Simulation summary

Formula & System & Functional & Remark & Total ionisation cross section σ$_{ion}$ for 10 eV electrons [Å²] & Total ionisation cross section σ$_{ion}$ for 12 eV electrons [Å²] & Total ionisation cross section σ$_{ion}$ for 15 eV electrons [Å²] & Total ionisation cross section σ$_{ion}$ for 20 eV electrons [Å²] & Total ionisation cross section σ$_{ion}$ for 30 eV electrons [Å²] & Total ionisation cross section σ$_{ion}$ for 50 eV electrons [Å²] \\
\hline
gaseous InMe3(thf) & name: trimethyl(tetrahydrofuran)indium & binary-encounter-Bethe (BEB) theory on Hartree-Fock orbitals with an ωB97M-V threshold & not checked against measurements & 0.625 & 1.41 & 3.40 & 8.53 & 16.2 & 23.0 \\